DFT results

compound	theory	remark	thermochemical threshold energy at 0 K [eV]
the gas-phase dissociative ionization e⁻ + SiFClBrI → SiClBrI + F⁺ + 2 e⁻	ωB97M-V//ωB97X-D3(BJ)	not checked against measurements	23.84
gas-phase electron-impact dissociative ionization e + AsFBr2 → AsFBr⁺ + Br + 2e	r2SCAN-D4//ωB97X-D3(BJ)	not checked against measurements	11.48
gas-phase electron-impact dissociative ionization GaOI + e⁻ → O⁺ + GaI + 2e⁻	ωB97M-V//ωB97X-D3(BJ)	not checked against measurements	16.84
the gas-phase dissociative electron attachment e⁻ + TeF → Te⁻ + F	ωB97M-V//ωB97X-D3(BJ)	not checked against measurements	1.60